First-principles data

r2SCAN meta-GGA gives triclinic barium calcium mercury phosphide BaCaHgP₂ (space group P1) (P1 ordering, 50% unlike pairs) an energy relative to the Cmc21 order of 93.29 meV/atom.